Task: estimate the r2SCAN meta-GGA result for La7Os4C9 (C2/m) (r2SCAN structure, axes b < c < a).
Answer: resistivity × mean free path (constant MFP, based on direction-averaged conductivity) 61.9 ×10⁻¹⁶ Ω m²

Task: estimate the GGA-PBEsol result for Heusler ScCu2Ga (Fm-3m, No. 225) (structure optimized with r2SCAN).
Answer: ρ₀ × λ, isotropic constant electron mean free path 12.7 ×10⁻¹⁶ Ω m²

Task: estimate the r2SCAN with spin–orbit coupling result for Lu2Mo2C3 (C2/m, No. 12) (r2SCAN-relaxed structure, b < c < a).
Answer: resistivity × mean free path (constant MFP, based on direction-averaged conductivity) 26.7 ×10⁻¹⁶ Ω m²

Task: estimate the LAK result for K6ZnBi5 (Pmmn) (r2SCAN structure, axes a < c < b) (remark: without dispersion, so weakly bound layers or chains may lie too far apart; its Fermi surface is small, so slight doping could change this greatly).
Answer: resistivity–mean free path product for transport along a, constant-λ approximation 54.1 ×10⁻¹⁶ Ω m², b-axis ρ₀λ figure of merit in the constant-mean-free-path approximation 5910 ×10⁻¹⁶ Ω m², ρ₀λ product along c (constant mean free path approximation) 11400 ×10⁻¹⁶ Ω m² and resistivity × mean free path (constant MFP, based on direction-averaged conductivity) 160 ×10⁻¹⁶ Ω m²

Task: estimate the LAK result for Re3Ge7 (Cmcm, No. 63) (r²SCAN geometry, a < b < c setting).
Answer: resistivity–mean free path product for transport along a, constant-λ approximation 36.5 ×10⁻¹⁶ Ω m², b-axis ρ₀λ figure of merit in the constant-mean-free-path approximation 175 ×10⁻¹⁶ Ω m², ρ₀λ product along c (constant mean free path approximation) 198 ×10⁻¹⁶ Ω m² and resistivity × mean free path (constant MFP, based on direction-averaged conductivity) 78.6 ×10⁻¹⁶ Ω m²

Q: What does TASK give for Li2IrIn (F-43m, No. 216) (remark: not checked against measurements)?
A: The ρ₀ × λ, isotropic constant electron mean free path is 11.9 ×10⁻¹⁶ Ω m².

Q: What does HSE06 hybrid DFT give for Pd13Tl9 (P-3m1, No. 164) (structure optimized with r2SCAN)?
A: The resistivity–mean free path product for transport along a, constant-λ approximation is 26.8 ×10⁻¹⁶ Ω m², the ρ₀λ product along c (constant mean free path approximation) is 24.9 ×10⁻¹⁶ Ω m² and the resistivity × mean free path (constant MFP, based on direction-averaged conductivity) is 26.1 ×10⁻¹⁶ Ω m².

Q: What does r2SCAN meta-GGA give for SrZnSi (P6_3/mmc, No. 194) (structure optimized with r2SCAN)?
A: The resistivity–mean free path product for transport along a, constant-λ approximation is 55.9 ×10⁻¹⁶ Ω m², the ρ₀λ product along c (constant mean free path approximation) is 174 ×10⁻¹⁶ Ω m² and the resistivity × mean free path (constant MFP, based on direction-averaged conductivity) is 72.2 ×10⁻¹⁶ Ω m².

Task: estimate the r2SCAN meta-GGA result for S-phase Al2CuMg (relaxed using the r2SCAN functional, a the shortest axis and b the longest).
Answer: resistivity–mean free path product for transport along a, constant-λ approximation 11.3 ×10⁻¹⁶ Ω m², b-axis ρ₀λ figure of merit in the constant-mean-free-path approximation 16.1 ×10⁻¹⁶ Ω m², ρ₀λ product along c (constant mean free path approximation) 10.3 ×10⁻¹⁶ Ω m² and resistivity × mean free path (constant MFP, based on direction-averaged conductivity) 12.1 ×10⁻¹⁶ Ω m²

Task: estimate the r2SCAN with spin–orbit coupling result for La2BiO2 (I4/mmm) (r2SCAN structure).
Answer: resistivity–mean free path product for transport along a, constant-λ approximation 22.8 ×10⁻¹⁶ Ω m², ρ₀λ product along c (constant mean free path approximation) 1480 ×10⁻¹⁶ Ω m² and resistivity × mean free path (constant MFP, based on direction-averaged conductivity) 33.9 ×10⁻¹⁶ Ω m²

Q: What does LAK give for α-Al (structure optimized with r2SCAN)?
A: The ρ₀ × λ, isotropic constant electron mean free path is 5.43 ×10⁻¹⁶ Ω m².

Task: estimate the RPBE result for Mg2Cu (Fddd, No. 70) (a < b < c) (remark: not checked against measurements).
Answer: resistivity–mean free path product for transport along a, constant-λ approximation 11.8 ×10⁻¹⁶ Ω m², b-axis ρ₀λ figure of merit in the constant-mean-free-path approximation 13.0 ×10⁻¹⁶ Ω m², ρ₀λ product along c (constant mean free path approximation) 15.9 ×10⁻¹⁶ Ω m² and directionally averaged resistivity–mean free path product, constant-λ approximation 13.3 ×10⁻¹⁶ Ω m²

Task: estimate the LAK result for LuRhSn (P-62m, No. 189) (structure optimized with r2SCAN).
Answer: resistivity–mean free path product for transport along a, constant-λ approximation 20.7 ×10⁻¹⁶ Ω m², ρ₀λ product along c (constant mean free path approximation) 13.3 ×10⁻¹⁶ Ω m² and resistivity × mean free path (constant MFP, based on direction-averaged conductivity) 17.5 ×10⁻¹⁶ Ω m²

Task: estimate the r2SCAN with spin–orbit coupling result for Zr3Cu4Si2 (P-62m, No. 189) (structure optimized with r2SCAN).
Answer: resistivity–mean free path product for transport along a, constant-λ approximation 32.1 ×10⁻¹⁶ Ω m², ρ₀λ product along c (constant mean free path approximation) 29.6 ×10⁻¹⁶ Ω m² and resistivity × mean free path (constant MFP, based on direction-averaged conductivity) 31.2 ×10⁻¹⁶ Ω m²

Task: estimate the r2SCAN meta-GGA result for hexagonal Ni2P (structure optimized with r2SCAN).
Answer: resistivity–mean free path product for transport along a, constant-λ approximation 11.8 ×10⁻¹⁶ Ω m², ρ₀λ product along c (constant mean free path approximation) 12.8 ×10⁻¹⁶ Ω m² and resistivity × mean free path (constant MFP, based on direction-averaged conductivity) 12.1 ×10⁻¹⁶ Ω m²

Task: estimate the HSE06 hybrid DFT result for Hf2Al (I4/mcm) (r2SCAN structure).
Answer: resistivity–mean free path product for transport along a, constant-λ approximation 21.6 ×10⁻¹⁶ Ω m², ρ₀λ product along c (constant mean free path approximation) 8.49 ×10⁻¹⁶ Ω m² and resistivity × mean free path (constant MFP, based on direction-averaged conductivity) 14.3 ×10⁻¹⁶ Ω m²

Q: What does r2SCAN meta-GGA give for AgSbTe2 (R-3m, No. 166) (structure optimized with r2SCAN) (remark: without dispersion, so weakly bound layers or chains may lie too far apart; the lattice has imaginary phonons at 295 K in one or more functionals)?
A: The resistivity–mean free path product for transport along a, constant-λ approximation is 46.4 ×10⁻¹⁶ Ω m², the ρ₀λ product along c (constant mean free path approximation) is 47.6 ×10⁻¹⁶ Ω m² and the resistivity × mean free path (constant MFP, based on direction-averaged conductivity) is 46.8 ×10⁻¹⁶ Ω m².

Task: estimate the LAK result for ScCd7 (Cmcm, No. 63) (relaxed using the r2SCAN functional, a the shortest axis and b the longest).
Answer: resistivity–mean free path product for transport along a, constant-λ approximation 19.2 ×10⁻¹⁶ Ω m², b-axis ρ₀λ figure of merit in the constant-mean-free-path approximation 17.3 ×10⁻¹⁶ Ω m², ρ₀λ product along c (constant mean free path approximation) 17.3 ×10⁻¹⁶ Ω m² and resistivity × mean free path (constant MFP, based on direction-averaged conductivity) 17.9 ×10⁻¹⁶ Ω m²

Q: What does HSE06 hybrid DFT give for CaPb (P4/mmm, No. 123) (structure optimized with r2SCAN) (remark: the lattice has imaginary phonons at 295 K in one or more functionals)?
A: The resistivity–mean free path product for transport along a, constant-λ approximation is 10.9 ×10⁻¹⁶ Ω m², the ρ₀λ product along c (constant mean free path approximation) is 38.6 ×10⁻¹⁶ Ω m² and the resistivity × mean free path (constant MFP, based on direction-averaged conductivity) is 14.4 ×10⁻¹⁶ Ω m².

Q: What does r2SCAN with spin–orbit coupling give for LaOsGe3 (I4mm, No. 107) (structure optimized with r2SCAN)?
A: The resistivity–mean free path product for transport along a, constant-λ approximation is 27.1 ×10⁻¹⁶ Ω m², the ρ₀λ product along c (constant mean free path approximation) is 13.5 ×10⁻¹⁶ Ω m² and the resistivity × mean free path (constant MFP, based on direction-averaged conductivity) is 20.3 ×10⁻¹⁶ Ω m².

Q: What does GGA-PBEsol give for Au2HfAl (Fm-3m, No. 225) (structure optimized with r2SCAN) (remark: the lattice has imaginary phonons at 295 K in one or more functionals)?
A: The ρ₀ × λ, isotropic constant electron mean free path is 13.5 ×10⁻¹⁶ Ω m².

Q: What does LAK give for RhAs (Pnma) (r2SCAN structure, axes b < a < c)?
A: The resistivity–mean free path product for transport along a, constant-λ approximation is 29.3 ×10⁻¹⁶ Ω m², the b-axis ρ₀λ figure of merit in the constant-mean-free-path approximation is 20.0 ×10⁻¹⁶ Ω m², the ρ₀λ product along c (constant mean free path approximation) is 16.0 ×10⁻¹⁶ Ω m² and the resistivity × mean free path (constant MFP, based on direction-averaged conductivity) is 20.5 ×10⁻¹⁶ Ω m².

Q: What does r2SCAN meta-GGA give for CaCu2Si2 (I4/mmm, No. 139) (structure optimized with r2SCAN)?
A: The resistivity–mean free path product for transport along a, constant-λ approximation is 14.0 ×10⁻¹⁶ Ω m², the ρ₀λ product along c (constant mean free path approximation) is 9.90 ×10⁻¹⁶ Ω m² and the resistivity × mean free path (constant MFP, based on direction-averaged conductivity) is 12.3 ×10⁻¹⁶ Ω m².

Task: estimate the HSE06 hybrid DFT result for Ti3SiC2 MAX phase (remark: not checked against measurements).
Answer: resistivity–mean free path product for transport along a, constant-λ approximation 15.3 ×10⁻¹⁶ Ω m², ρ₀λ product along c (constant mean free path approximation) 14.1 ×10⁻¹⁶ Ω m² and directionally averaged resistivity–mean free path product, constant-λ approximation 14.9 ×10⁻¹⁶ Ω m²